When FeY₅ in C2/m, no. 12 is calculated with r2SCAN (remark: metallic, and in good metals electrons carry most of the heat), the B/G is 1.61, the v_l is 4.10 km/s, the sound velocity v_T (shear mode) is 2.39 km/s, the average sound velocity is 2.65 km/s, the Θ_D is 256 K and the lower limit of lattice thermal conductivity is 0.52 W/(m·K).